[RPBE ΔSCF on r2SCAN+rVV10 geometries] adsorbate-free Rh(111), C atom (in C2H5Zn; bonded to 3 H and C) of the adsorbed product of the step ZnEt2 → ZnEt* + Et*, adsorbate coverage of 1.01 per nm² (remark: its lab check passed, but had no case like this; the product may have lower forms): core-level C 1s binding energy (from the Fermi level, calibrated to one measured line) = 284.05 eV
[r2SCAN+rVV10] Ti-substituted Pca2₁ ZrO2, 6.25% of cation sites, ε_xx = ε_yy = -1% referred to the polar phase's (001) plane, this phase's own lowest-energy orientation, one SQS realization, Zr30Ti2O64: mean Bader charge of Ti = 2.36 e, mean Bader charge of Zr = 2.69 e, mean Bader charge of O = -1.33 e
[r2SCAN+rVV10] clean (0001) facet of α-Al2O3, ligand transfer O* + MoF6 → O-MoF5* + F*, which hands F to a top Al atom (originally bonded to 3 O), cell area 1.37 nm²: F-Al distance at the transition state (a bond that the reaction forms) = 1.68 Å, Mo-O distance at the transition state (a bond that the reaction forms) = 4.19 Å, Mo-F distance at the transition state (a bond that the reaction breaks) = 2.81 Å, lower bound on the transition state's imaginary frequency = 64 cm-1
[PBEsol] wurtzite gallium nitride (P63mc), interstitial Au (Au_i) diffusion, path: the lowest for long-range travel within one plane, charge +1 (remark: not checked against measurements): migration barrier = 0.94 eV, migration volume (positive if pressure raises the barrier) = 1.1 Å³, slope of the migration barrier with tensile biaxial strain in the (001) plane = -142 meV/%, slope of the migration barrier with tensile strain under uniaxial stress along [100] (minimum over orientations) = -93 meV/%, slope of the migration barrier with tensile strain under uniaxial stress along [100] (maximum over orientations) = 39 meV/%
[LAK on r2SCAN geometries] amorphous InGaZnO4 cooled from the melt at 3 K/ps, In atom (neighbours O at 2.07, 2.10, 2.14, 2.19 and 2.27 Å; nearest metal Zn at 3.02 Å; 4.21 Å from the defect) at an O vacancy (charge +1; the missing O was bonded to 1 In, 1 Ga and 1 Zn; nearest metals In at 1.8 Å, Ga at 2.2 Å, Zn at 2.2 Å, Zn at 2.8 Å and Ga at 3.0 Å) (remark: a learned potential made the glass; it may ionize in a larger cell; this form is never the stable one in HSE06): net s spin on the atom (in its PAW sphere) = 0.004 electrons, net p spin on the atom (in its PAW sphere) = 0.001 electrons, net d spin on the atom (in its PAW sphere) = 0.000 electrons
[PBE0-D3(BJ)] gas-phase reaction ZrCp(NMe2)3 + NH3 → Zr(NH2)(NMe2)3 + CpH: magnitude of the transition state's imaginary frequency = 791 cm-1, N-H distance in the transition state (breaking bond) = 1.504 Å, Zr-C distance in the transition state (breaking bond) = 3.892 Å, C-H distance in the transition state (forming bond) = 1.277 Å, Zr-N distance in the transition state (forming bond) = 2.178 Å
[optB88-vdW//rev-vdW-DF2] the reaction CH2NCH* → CHNCH* + H* on Si-terminated tetragonal MoSi2(112) (remark: the same calculation in rev-vdW-DF2 missed its lab check; the surface itself rearranges; the barrier may be too low, as DFT didn't follow the whole path): activation barrier from the adsorbed reactant = 1.36 eV
[B2GP-PLYP-D3(BJ)//ωB97X-D3(BJ)] gas-phase dissociative electron attachment e⁻ + AlCl2(OSiMe3) → AlCl(OSiMe3) + Cl⁻ (remark: not checked against measurements): thermochemical threshold energy at 0 K = 1.46 eV